{"compound": "In-Ga-Zn oxide (amorphous, 1:3:6 metal atomic ratio)", "system": "O atom (bonded to 2 Ga and 1 Zn; 3.73 Å from the defect) at interstitial H (charge -1; as H on metal; nearest metals Zn at 1.6 Å, Zn at 1.7 Å, Zn at 2.8 Å, Zn at 2.8 Å and Ga at 2.9 Å)", "method": "r2SCAN meta-GGA", "remark": "not checked against measurements; a learned potential made the glass; usually not the lowest form at this charge; includes a lasting rearrangement of the glass; without the cell's charged background, about 0.2 eV higher per unit of positive charge; with the core hole its sign may differ", "initial-state O 1s binding-energy shift (relative to its element's mean in the defect-free film) [eV]": 0.30, "initial-state O 1s binding-energy shift (relative to the same atom without the defect) [eV]": 0.00}
{"compound": "SiH4 adsorbed on Si-terminated TaSi2(10-12) precovered with 9.2 Cl per nm²", "system": "1.53 nm² cell", "method": "r2SCAN+rVV10//rev-vdW-DF2", "remark": "the same calculation in rev-vdW-DF2 missed its lab check on clean surfaces; the surface itself rearranges; an adsorbed state may be short-lived; the layer has a lower arrangement that the search missed; may include a further rebuilding of the surface; the layer is metastable; the clean surface was searched harder than the layer; it binds differently on the clean surface", "change in adsorption energy from the clean surface (positive if weaker) [eV]": 0.72}
{"compound": "amorphous In-Ga-Zn oxide (In:Ga:Zn = 3:1:1)", "system": "Zn atom (neighbours O at 1.94, 2.00, 2.15 and 2.17 Å; H at 1.68 Å; nearest metal In at 2.88 Å; 1.45 Å from the defect) at an O vacancy holding one H (charge +1; as H on metal; the missing O was bonded to 2 In and 2 Zn; nearest metals Zn at 1.5 Å, In at 2.2 Å, In at 2.3 Å, Zn at 2.3 Å and Zn at 3.4 Å)", "method": "LAK ΔSCF on r2SCAN geometries", "remark": "not checked against measurements; a learned potential made the glass; without the cell's charged background, about 0.2 eV higher per unit of positive charge", "core-level Zn 2p binding-energy shift (relative to its element's mean in the defect-free film) [eV]": 0.02}
{"compound": "In-Ga-Zn oxide (amorphous, 3:2:1 metal atomic ratio)", "system": "H atom (neighbours Ga at 1.57 Å (which has 4 O), In at 2.27 Å (4 O); nearest O at 2.40 and 2.51 Å) at an O vacancy holding one H (charge -1; as H on metal; the missing O was bonded to 1 In, 2 Ga and 1 Zn; nearest metals Ga at 1.8 Å, Ga at 2.2 Å, In at 2.5 Å, Ga at 3.0 Å and Zn at 3.2 Å)", "method": "HSE06 on r2SCAN geometries", "remark": "such values missed their lab check, which had only other elements; a learned potential made the glass; it may ionize in a larger cell; metals trap two of the electrons, and in HSE06 such forms are almost never as stable as charge +1; includes a lasting rearrangement of the glass", "quadrupole coupling C_Q of ²H [MHz]": 0.069, "field-gradient asymmetry η": 0.05}
{"compound": "N2H4(ads) → NH2NH(ads) + H(ads) on Mo(110) at a N(CH3)2 precoverage of 4.5 nm⁻²", "system": "periodic surface cell of 1.12 square nanometres", "method": "harmonic transition-state theory on optB88-vdW//rev-vdW-DF2", "remark": "the same calculation in rev-vdW-DF2 missed its lab check on clean surfaces' barriers; the layer rearranges into a higher form than its reference, and a lower one may exist", "log10 of the forward rate constant in s⁻¹ (200 °C)": 7.9, "log10 of the forward rate constant in s⁻¹ (300 °C)": 8.7, "log10 of the forward rate constant in s⁻¹ (400 °C)": 9.2, "log10 of the backward rate constant in s⁻¹ (300 °C, per site at unit coverages)": -2.0}
{"compound": "β-Si3N4(0001) with 6.0 NH2 and 6.0 NH per nm²", "system": "band of the scissor of NH2 bonded to Hf (mixed with the scissor of NH2 bonded to Hf and Si; 2 modes per cell) at the reacting site after the step N-H* + N-Hf(NH2)3* → (N)2Hf(NH2)2* + NH3 (earlier: HfCl4 binds at N-H and loses Cl as HCl, then NH3 replaces the grafted group's Cl with NH2, releasing HCl (three times)), 1.5 nm² cell", "method": "rev-vdW-DF2", "remark": "not checked against measurements; the product may have lower forms", "infrared intensity (per cell, field normal to the surface) [km/mol]": 68}
{"compound": "layered hexagonal (held flat) AlN with O on 6.25% of the anion sites and compensating vacancies on 2.08% of the cation sites", "system": "clamped to the wurtzite phase's (0001) plane at +2% biaxial strain, Al47N45O3 cell", "method": "r2SCAN meta-GGA", "remark": "not checked against measurements", "energy relative to the wurtzite film [meV per formula unit]": 267.9}
{"compound": "alpha-aluminum oxide", "space_group": "R-3c", "system": "Y_Al–Ga_Al pair, charge -1, spin 1/2, about C1 symmetry, nucleus: Y with 6 O at 2.03 to 2.34 Å, part of the defect, 2.75 Å from the atom with the most spin", "method": "r2SCAN on HSE06 geometries", "remark": "this charge is never the stable one; the isotropic part lacks core polarization", "isotropic ⁸⁹Y hyperfine coupling a [MHz]": -16.4, "axial ⁸⁹Y hyperfine coupling b (A∥ = a + 2b) [MHz]": -2.05}
{"compound": "bilayer of BiTeCl (Te-Bi-Cl from the bottom) on BiTeCl (Cl-Bi-Te from the bottom) in AcB CbA stacking", "system": "stacking written from the bottom layer up, anion sites capitalized", "method": "HSE06 on r2SCAN+rVV10 geometries", "remark": "not checked against measurements", "valence band maximum relative to the vacuum above (at Γ) [eV]": -6.917, "share of the valence band maximum on layer 1 from the bottom [%]": 50, "share of the valence band maximum on layer 2 from the bottom [%]": 50, "conduction band minimum relative to the vacuum above (at Γ) [eV]": -4.975, "share of the conduction band minimum on layer 1 from the bottom [%]": 50, "share of the conduction band minimum on layer 2 from the bottom [%]": 50}
{"compound": "OH-terminated SiO2(101) (α-cristobalite, single silanols, 4.9 OH nm⁻²)", "system": "etch step (*O)3SiF + HCl(g) + H2O(g) → (*O)2SiClF + *OH + H2O(g) (HCl breaking the Si-O back bond, with H2O as the proton's relay), lateral cell size: 1.63 nm²", "method": "transition-state theory on r2SCAN+rVV10", "remark": "this method missed its lab check on barriers; a higher saddle may lie on the way; a proton is already shared or passed in the adsorbed state; the products lie above the transition state", "log10 of the rate constant of crossing the barrier in s⁻¹ (from the adsorbed state, 25 °C)": -17.7, "log10 of the rate constant of crossing the barrier in s⁻¹ (from the adsorbed state, 250 °C)": -4.1}
{"compound": "the aqueous cleavage of the Si-H bond of Si(OSiH3)3-H (a cluster model of silicon's native oxide) by NH2O⁻", "system": "3 further explicit waters, etchant at 1 mol/L, associative path", "method": "r2SCAN-D4/SMD//B3LYP-D4", "remark": "this method missed its lab check; the change with temperature is unreliable", "log10 of the Eyring rate per bond in s⁻¹ (80 °C, 1 mol/L of etchant)": 6.9}
{"compound": "GB diffusion of Ag in the Σ5 (210)[001] symmetric tilt GB of fcc Rh", "method": "DFT (PBEsol)", "remark": "the same calculation in r2SCAN missed its lab check", "energy of the substitutional Ag above the most stable state of Ag there [eV]": 0.00, "energy of the pair of substitutional Ag and a vacancy on Rh sites above the most stable state of Ag there [eV]": 0.98, "energy of the Ag interstitial or interstitialcy above the most stable state of Ag there [eV]": 1.21}
{"compound": "amorphous InGaZnO4 cooled from the melt at 3 K/ps", "system": "Ga atom (bonded to 4 O; 2.64 Å from the defect) at interstitial H (charge -1; as H on metal; nearest metals Ga at 1.8 Å, In at 1.9 Å, Ga at 2.6 Å, In at 2.8 Å and Zn at 3.5 Å)", "method": "r2SCAN meta-GGA", "remark": "such values missed their lab check; a learned potential made the glass; usually not the lowest form at this charge; includes a lasting rearrangement of the glass", "quadrupole coupling C_Q of ⁷¹Ga [MHz]": -21.0, "field-gradient asymmetry η": 0.59}
{"compound": "a shorted capacitor of polar (Pca21) Hf0.5Zr0.5O2 (001) between Mo(110) electrodes", "system": "8 cation planes thick, ordered alloy, bcc Mo strained to fit the film, single domain, polarization counted from cubic fluorite, with Sn in place of all the outermost cations at its top interface, at the top electrode", "method": "PBEsol with a finer k-mesh on r2SCAN+rVV10 geometries", "remark": "the same calculation in r2SCAN+rVV10 missed its lab check; an interface reacted; includes any change in the interface's bonding", "change in the electron barrier on polarization switching (pointing away from the electrode minus toward it) [eV]": 0.60}
{"compound": "MgCp2 adsorbed on bare rutile TiO2(110)", "system": "coverage 0.87 per nm², reacted: split into MgC5H5 (on O) and C5H5 (on Ti), 5 Mg-C bonds opened", "method": "ωB97M-V//r2SCAN+rVV10", "remark": "not checked against measurements; depends on the slab's thickness; other products may be lower", "reactive adsorption energy from the gas (negative if exothermic) [eV]": -1.88}
{"compound": "aluminum nitride", "system": "V_Al–Zn_Al pair, charge -1, spin 3/2, about Cs symmetry, nucleus: Zn with 4 N at 1.97 to 2.03 Å, part of the defect, 1.97 Å from the atom with the most spin", "method": "DD-PBE0 on HSE06 geometries", "remark": "the isotropic part lacks core polarization", "isotropic ⁶⁷Zn hyperfine coupling a [MHz]": -6.07, "axial ⁶⁷Zn hyperfine coupling b (A∥ = a + 2b) [MHz]": 0.92}